DFT results

* bilayer of α-In2Se3-type In2S3 (fourfold side down) on α-In2Se3-type In2S3 (fourfold side up) with its upper layer shifted 5/12 of the cell's long diagonal from AcBbA AbBcA stacking, under a vertical pressure of 1 GPa, sites lettered from the bottom, anions in capitals, AcBbA BcCaB is at 1/3: r2SCAN+rVV10 (remark: not checked against measurements; a layer's own planes slip at some shifts, so it may keep its form only by symmetry) energy (enthalpy) relative to AcBbA BcCaB stacking 13.33 meV per unit cell, spacing of the atomic planes bounding the van der Waals gap 2.897 Å, electrostatic potential offset between vacuum plateaus (top minus bottom) 29.1 mV